DFT results

the reaction HCHO* → CH2* + O* on Ir(111) precovered with 1.9 (Cp) per nm², 1.61 nm² cell by rev-vdW-DF2 (remark: this method missed its lab check on clean surfaces' barriers; the layer has a lower arrangement that the search missed) -> activation barrier from the adsorbed reactant 1.04 eV
ZrBr4* dissociation to ZrBr3* + Br* on the (110) face of Al-terminated D0₂₃ (ZrAl3-type) ZrAl3 by r2SCAN+rVV10//rev-vdW-DF2 (remark: the same calculation in rev-vdW-DF2 missed its lab check) -> activation barrier from the adsorbed reactant 0.94 eV, energy of the transition state relative to the gas-phase reactant -1.74 eV